Task: estimate the HISS result for a two-dimensional (2D) nanosheet of ordered HfS₁.₄Se₀.₆ (No. 8) (2 layers) (remark: doubtful).
Answer: conduction-band effective mass 0.43 m_e

Q: What does DFT (r2SCAN) give for the ordered CdS₀.₄Se₀.₆ (100) surface (No. 119) (6.3 Å film)?
A: The calculated direct band gap is 1.906 eV.

Task: estimate the r²SCAN+rVV10+SOC result for Zr₅Zn (No. 123).
Answer: DOS within ~0.2 eV of E_F 1.230 states/eV per atom

Q: What does DFT (PBEsol) give for the TiV₂Si₆ (001) surface (No. 21) (6.4 Å film)?
A: The total magnetic moment per atom is 0.25 μB per atom.

Q: What does DFT (r2SCAN) give for a Pd-for-Cu substitution (PdCu) (site 1 of 4) in PtAg₃Cu₄ (No. 25) (25% Pd)?
A: The a is 3.948 Å, the unit-cell parameter b is 3.834 Å, the c-axis length is 7.746 Å, the average distance from the dopant site to its 12 nearest neighbors is 2.734 Å and the change in cell volume per atom is 3.284 %.

Q: What does hybrid DFT (HSE06) give for a Hf-for-Ti substitution (Hf_Ti) in Ti₂VO₅ (No. 15) (1 in 8)?
A: The calculated width of the largest electronic gap close to E_F is 0.531 eV, the calculated energy separation between the highest filled and lowest empty states is 0.531 eV, the net μ_spin per cell is 12 μB and the max. atomic spin moment m_s is 2.133 μB.

Q: What does SevenNet-0 (machine-learned potential) give for the CaCuAs (112̄0) surface (No. 187) (8.1 Å film)?
A: The surface energy is 0.82 J/m².

Q: What does DFT (PBEsol) give for a thin (110)-oriented layer of La₂Sc (about 10 Å thick, with Y for the outermost La)?
A: The average nearest-neighbour interatomic distance is 3.198 Å, the thickness between the outermost atoms is 7.237 Å and the first-neighbor distance from a substitutional site to the film's host atoms is 3.246 Å.